Computed values

α-cristobalite SiO2(101) slab bearing 4.9 single silanols (≡Si-OH) per square nanometer of surface, band of the N-H stretch of NH bonded to Hf and N (one mode per cell) at the reacting site after the step O-HfCl3* + Me2NNH2 → O-HfCl2(NHNMe2)* + HCl (earlier: HfCl4 binds at O-H and loses Cl as HCl), cell area 1.6 nm² by PBEsol (remark: the product may have lower forms) -> average length of the stretching bonds 1.024 Å